Simulation summary

PBE0 run on h-boron nitride, complex formed by a boron-on-nitrogen antisite defect and a carbon-for-nitrogen substitution (B_N–C_N) (remark: B_N–C_N(-3) may not be converged) finished: pair binding energy (B_N^{2-} + C_N^{1-} ⇌ (B_N–C_N)^{3-}, positive means attraction) = -1.83 eV
r2SCAN run on Au3CuSc2 (100) (P4mm, No. 99), outermost layer half a layer of ScAu2, subsurface ScCuAu finished: isotropic part of the surface stress tensor (positive for tension) = 1.0 N/m
HSE06 run on zinc blende gallium arsenide (F-43m, No. 216), oxygen-for-arsenic substitution (O_As) (remark: the host may rearrange around O_As(-1)) finished: metastable trap level Et − Ev (0/1−) = 0.90 eV, metastable trap depth Ec − Et (0/1−) = 0.44 eV
r2SCAN run on monoclinic HfO2 (P21/c), W on Hf's site next to a vacancy of Hf (remark: the host may rearrange around W_Hf–v_Hf(+1); the host may rearrange around W_Hf–v_Hf(0); W_Hf–v_Hf can rearrange into a lower defect) finished: metastable trap level Et − Ev (1+/0) = 1.02 eV
r2SCAN+rVV10 run on HfSe2S (001) (P21/m, No. 11), outermost layer 2 Se, subsurface Hf finished: theoretical electronic band gap of the surface = 0.59 eV
r2SCAN+rVV10 with HSE06 band edges run on ZnTbCsSe3 (Cmcm, No. 63), zirconium-for-terbium substitution (Zr_Tb) finished: 300 K emission peak width (FWHM) for capture of a VBM hole by the 0 charge state = 0.32 eV
r2SCAN run on NiSrGe3 (100) (I4mm, No. 107), outermost layer NiSrGe3, subsurface NiSrGe3 finished: surface energy γ = 0.80 J m-2
r2SCAN+rVV10 run on SmRb3P2S8 (10-2) (P21, No. 4), outermost layer Rb, subsurface 2 S, S (out of PS2), Rb, PS (out of PS2) and P finished: out-of-plane displacement of outer rubidium atoms (positive away from the slab centre) = -0.26 Å
HSE06 run on wurtzite aluminum nitride, complex formed by a calcium-for-aluminum substitution and a lithium-for-aluminum substitution (Ca_Al–Li_Al) (remark: the host may rearrange around Ca_Al–Li_Al(+1)) finished: pair binding energy (Ca_Al^{0} + Li_Al^{1+} ⇌ (Ca_Al–Li_Al)^{1+}, positive means attraction) = 1.29 eV
r2SCAN+rVV10 run on C16H36Ag2N4O5 (10-1) (C2, No. 5), outermost layer H (out of 3 H), subsurface H (out of CH3O), C, CH2O (out of CH3O), 2 H, 2 H (out of 3 H) and O, from the bulk band edges finished: CBM depth below vacuum = 0.88 eV
r2SCAN run on MgCdGe2P4 (I-4), (001) surface, ending in half a plane of CdGe over 2 P, from the bulk band edges finished: valence band maximum below the vacuum level = 4.95 eV
HSE06 run on α-quartz SiO2 (P3221), F on O's site next to a vacancy of O (remark: F_O–v_O(+3) may not be converged; shallow levels aren't counted) finished: max. stable charge state = 3 e